Computed values

Task: estimate the r2SCAN+SOC result for holes in Cd7HgTe8 [F-43m] (remark: The undoped crystal's own electrons and holes change the coefficient by 10 μV/K or more up to 10¹⁸ per cm³ at 900 K, and the second set's often at heavier doping and lower temperature too. Those values hang on the gap, and on giving electrons and holes the same relaxation time. r2SCAN usually makes a gap too narrow. HSE06 gives these bands a gap of 1.00 eV).
Answer: Seebeck coefficient at 600 K (doping 1e+18 per cm³) 554 μV/K, Seebeck coefficient at 600 K (doping 1e+19 per cm³) 361 μV/K, Seebeck coefficient at 600 K (doping 1e+20 per cm³) 177 μV/K and Seebeck coefficient at 600 K (doping 1e+21 per cm³) 55 μV/K

Q: What does HSE06+SOC give for holes in IrNbS4 [Pmn2_1]?
A: The Seebeck coefficient at 600 K (doping 1e+18 per cm³) is 645 μV/K, the Seebeck coefficient at 600 K (doping 1e+19 per cm³) is 476 μV/K, the Seebeck coefficient at 600 K (doping 1e+20 per cm³) is 278 μV/K and the Seebeck coefficient at 600 K (doping 1e+21 per cm³) is 91 μV/K.